Calculated properties

Tl2RbAsF6 (Fm-3m) | PBEsol | formation energy -2.01 eV/atom
tetragonal LaCuOS (P4/nmm, tetragonal), on the lattice of LaCuOSe | GW (G0W0 from HSE06) | calculated smallest direct gap 2.643 eV; vs expt.: unstrained LaCuOS (ZrCuSiAs type, P4/nmm): band gap = 3.1 eV (direct)